LDA run on AgAl (space group Pmmn) finished: density of states within about 0.4 eV of the Fermi energy = 0.259 states/eV per atom